* 4H-SiC:Ga (P63mc, [Ga] = 1.3×10²¹ cm⁻³, 2.78% of Si sites), ordered array of neutral impurities on hexagonal (h) sites, 4 nearest-neighbor C, pure host's r2SCAN lattice, local symmetry 3m, spin-orbit coupling neglected: LAK on r2SCAN geometries (remark: not checked against measurements; another form is close in energy, and other methods may prefer it) energy of the lowest split conduction-band-edge level in the doped crystal relative to the undoped edge 0.064 eV, spectral weight carried by the lowest level arising from the conduction-band-edge splitting 85 %, conduction band edge shift ΔEc on doping (second-lowest split level) 0.270 eV, fraction of conduction-band-edge spectral weight in the second lowest of the split levels 14 %
* unsupported 6-cation-layer (001) slab cleaved from ferroelectric o-HfO2 (Pca21), polar axis along c, under -3% biaxial strain, 1 OH⁻ adsorbed on the positive surface and 1 H⁺ on the negative surface per 25 Å² cell: r2SCAN+rVV10 (remark: not checked against measurements) bond length averaged over cation layer 1 counting inward from the face toward which the polarization points 2.066 Å, bond length averaged over cation layer 2 counting inward from the face toward which the polarization points 2.107 Å, bond length averaged over cation layer 3 counting inward from the face toward which the polarization points 2.106 Å, bond length averaged over cation layer 4 counting inward from the face toward which the polarization points 2.106 Å, bond length averaged over cation layer 5 counting inward from the face toward which the polarization points 2.105 Å, bond length averaged over cation layer 6 counting inward from the face toward which the polarization points 2.075 Å
* otherwise adsorbate-free GaN(11-20) surface, reaction H* + H* → H2(g) (recombinative desorption) at two bonded surface atoms (Ga-H and N-H), surface cell area 1.14 nm²: r2SCAN+rVV10 transition-state interatomic distance of the H–H bond made in the reaction 1.00 Å, R(Ga-H) in the transition-state geometry, bond broken 1.81 Å, R(N-H) in the transition-state geometry, bond broken 1.43 Å, lower limit of the transition-state imaginary frequency 1421 1/cm
* CdS in #216, shear displacement of 1/2[1-10] across the (110) slip plane: LDA on r2SCAN geometries (remark: not checked against measurements) unstable stacking fault energy γ_usf with relaxation only normal to the slip plane 668 mJ/m²
* α-cristobalite SiO2(101) with 4.9 Si-CH3 per nm², band of the antisymmetric deformation of CH3 bonded to Si (16 modes per cell), 1.6 nm² supercell: r2SCAN+rVV10 (remark: not checked against measurements) out-of-plane IR intensity per cell 3.1 km/mol
* InGaZnO4 (amorphous, quench rate = 270 K/ps), Ga atom (bonded to 4 O; 3.86 Å from the defect) at interstitial H (charge -1; as a hydroxyl; nearest metals Ga at 2.5 Å, Ga at 2.6 Å, Zn at 2.6 Å, Ga at 2.8 Å and Zn at 2.9 Å): HSE06 on r2SCAN geometries (remark: such values missed their lab check; a learned potential made the glass; it may ionize in a larger cell; metals trap two of the electrons, and in HSE06 such forms are almost never as stable as charge +1) ⁷¹Ga QCC (C_Q) 19.1 MHz
* the aqueous conversion of [Zr(O2)(OH)3(H2O)]⁻ (roughly trigonal prismatic, singlet, ligand bound by 2 O) to [Zr(O2)(OH)3]⁻ (trigonal bipyramidal, singlet, ligand bound by 2 O), balanced by liquid water; ligand, in any protonation state: peroxide: LC-ωPBE-D3(BJ)/SMD//B3LYP-D4 with no outer waters (remark: not checked against measurements) ΔG°(25 °C) -0.4 kJ/mol
* AgCl(100), reaction Ag* + Cl* + CH4(g) → Ag vacancy + Ag(CH3)(g) + HCl(g) at a top Ag atom (originally bonded to 4 Cl), surface unit cell of 1.81 nm²: ωB97M-V//r2SCAN+rVV10 (remark: r2SCAN+rVV10 missed its lab check on which materials etch; the whole slab distorted, so it may not be the real surface) total reaction energy per atom removed 4.79 eV
* TaCl2(ads) → TaCl(ads) + Cl(ads) on Al-terminated Al3Ta(110): rev-vdW-DF2 (remark: this method puts whole depositions too far uphill) reaction energy relative to isolated adsorbed species, without coadsorbate interactions 0.41 eV
* N-doped amorphous In-Zn-O (one N_O, In:Zn = 1:5), charge 0, with N bonded to Zn at 1.93 Å, Zn at 1.94 Å, Zn at 1.94 Å, Zn at 1.97 Å: r2SCAN (remark: a learned potential made the glass) Bader charge of that N -1.30 e
* SiCl(CH3)2* fragmentation step giving SiClCH3* + CH3* on an Cu(111) slab: rev-vdW-DF2 breaking Si-C bond distance at the TS 2.81 Å, imaginary frequency of the transition state (magnitude, rigid slab) 70 1/cm, net atomic Bader charges summed over the adsorbate in the transition state -0.04 e, zero-point energy correction to the forward activation energy -0.05 eV
* the gas-phase reaction Co(MeCp)(cod) → Co(cod) + MeCp, cod: 1,5-cyclooctadiene: ωB97M(2)//PBE0-D3(BJ) (remark: not checked against measurements; far from the other functionals) bond dissociation energy at 298 K (as an enthalpy) 522.4 kJ/mol
* beta-Ga2O3, v_O-v_O complex, first O site 3-coordinate by Ga, mean 1.91 Å, second O site 3-coordinate by Ga, mean 1.87 Å, spin-only moments 1 μB (charge +3) and 0 μB (charge +2), charge +3 in a higher-lying local minimum: HISS + one-dimensional multiphonon theory with HSE06 coupling (remark: one charge is never the lowest (negative U); the pair isn't bound at some charges; other routes probably dominate; such values missed their lab check badly, and real capture can be far faster) direct MPE electron capture cross section at 300 K (initial charge +3) 6.3e-21 cm²
* perovskite-type SrTiO3 co-doped on the Ti sublattice with 1 Ga and 1 Nb per 8 formula units, stress-free P1 cell, most stable ordering found, pseudocubic frame with a ≤ b ≤ c: PBEsol on r2SCAN+rVV10 geometries (remark: not checked against measurements) mean Born dynamical charge of niobium in the a direction 8.16 e, average Born dynamical charge of Nb along b 8.15 e, mean Nb Born charge Z* parallel to the c axis 6.55 e, mean Born dynamical charge of gallium in the a direction 4.32 e, average Born dynamical charge of Ga along b 4.32 e, mean Ga Born charge Z* parallel to the c axis 4.27 e
* the gas-phase dissociative ionization e⁻ + Rh(PH3) → Rh + PH3⁺ + 2 e⁻: B2GP-PLYP-D3(BJ)//ωB97X-D3(BJ) (remark: not checked against measurements; a ground state's spin is unsure; an atom's spin-orbit lowering may be too small) thermodynamic threshold (T = 0 K) 11.69 eV
* layer of atomic O on the Al/Ir-terminated IrAl(110) surface, 5.9 O atoms per nm²: RPBE on rescaled rev-vdW-DF2 geometries (remark: the same calculation in rev-vdW-DF2 missed its lab check on pure metals) mean adsorption energy per O atom (O taken from gaseous H2O minus H2, negative if exothermic) -0.22 eV
* gas-phase ligand exchange ZnCl2 + Zn(C2H5)2 → Zn(C2H5)Cl + Zn(C2H5)Cl: ωB97X-D3(BJ) d(Zn–C) of the new bond in the product 1.94 Å, MBO of the newly formed Zn–C bond in the product 1.04, d(Zn–Cl) of the new bond in the product 2.11 Å, MBO of the newly formed Zn–Cl bond in the product 1.02, Zn Hirshfeld charge (product) 0.50 e
* 4H-SiC, v_C-v_C complex, 4H polytype, charge +1, spin 1/2, on the hexagonal site of C and the quasi-cubic site of C, about Cs symmetry, nucleus: C with 4 Si at 1.86 to 1.90 Å, 1.86 Å from the atom with the most spin, mean of 2 alike: HSE06 ¹³C hyperfine tensor eigenvalue with the smallest absolute value 20.4 MHz, intermediate-magnitude principal value of the ¹³C hyperfine tensor 20.7 MHz, largest-magnitude principal value of the ¹³C hyperfine tensor 37.0 MHz, core contribution to A_iso(¹³C) -5.33 MHz
* amorphous Al2O3 with a surface fluorine density of 7.2 nm⁻², Si atom (bonded to 4 F, and to O of the surface) of intact adsorbed SiF4, surface coverage 0.90 nm⁻²: PBEsol ΔSCF on r2SCAN+rVV10 geometries (remark: not checked against measurements; one small patch, and a learned potential made the glass; the surface is metastable, as it has a lower form; at best metastable, as a reacted form is lower; a bond of the surface opens) Si 2p3/2 BE shift from Si with 4 bonded F neighbors in SiF4 vapor -0.85 eV
* AuAl in #11, point defect Au_i, beta = 92°: RPBE (remark: the same calculation in r2SCAN missed its lab check on diffusion in compounds) total diffusion activation energy, E_form + E_mig, across (001) in the stoichiometric crystal at 300 °C 2.52 eV
* the CsCl-type RhAl(110) / 8 C atoms per nm² / CsCl-type RhAl(110) junction, listed from the bottom up, close-packed rows parallel: LAK + Landauer transport (remark: the same calculation in r2SCAN missed its lab check on sharp joins of pure metals; an idealized interface) area-normalized resistance 2.01 fΩ m², 1 − T̄ (T̄ = mean electron transmission probability) 44.7 %, G/A (Landauer) 0.2227 ×10¹⁵ S/m²
* gaseous GeHCl, name: chlorogermylene: ωB97X-D3(BJ) stockholder (Hirshfeld) charge on Ge 0.30 e, stockholder (Hirshfeld) charge on H -0.10 e, stockholder (Hirshfeld) charge on Cl -0.20 e
* gas-phase reaction ZrCp2Cl2 → ZrCp2Cl + Cl: r2SCAN-D4//PBE0-D3(BJ) (remark: not checked against measurements) enthalpy of reaction at 298 K 426.4 kJ/mol
* bare W(110) versus amorphous SiO2 with 4.1 OH per nm², initial uptake of (cyclopentadienyl)tris(dimethylamido)hafnium after the inhibitor butanal (100 Pa; a layer with a one-molecule gap in each cell wherever it stays), precursor at 10 Pa: transition-state theory on rev-vdW-DF2//r2SCAN+rVV10 (no better than guessing on published processes) (remark: this method missed its lab check on sticking probabilities; first steps on ideal surfaces, not a film's selectivity; one patch of a glass that a learned potential made; the slab has a lower form; this approach missed its lab check on selectivity; uptake on W(110) may be too low) log10 of the relative uptake rate on W(110) versus SiO2 at 150 °C -6.9, log10 of the relative uptake rate on W(110) versus SiO2 at 250 °C -7.7, log10 of the relative uptake rate on W(110) versus SiO2 at 350 °C -8.1